[r²SCAN] orthorhombic HfTa₂Co₄Ge₂Si₂ (space group Immm): Hf–neighbour distance averaged over the 6 closest atoms = 2.681 Å
[HSE06+D3] monoclinic Hf₂TiS₄Se₂ (space group Cm): Hf–neighbour distance averaged over the 6 closest atoms = 2.573 Å